{"formula": "ordered Ge0.25Si0.75O2", "sg": "Cmmm, no. 65", "case": "cell parameters taken from SnSi3O8", "xc": "GW (G0W0@r²SCAN)", "theoretical min. direct gap [eV]": 5.551}